{"compound": "(111) surface of iridium with 25% of its fcc hollows occupied by oxygen in a 2×2 superstructure", "system": "surface O atom (bonded to Ir, and to Mo of the adsorbate; 0.9 Å above the adsorbate-free surface's top heavy atom) beside reacted MoCl5 (split into Cl4Mo (on Ir and O) and Cl (on Ir)), surface coverage 0.98 nm⁻²", "method": "r2SCAN+rVV10", "remark": "other products may be lower", "O-Ir bond distance [Å]": 2.08, "length of the O-Mo bond to the adsorbed species [Å]": 1.75}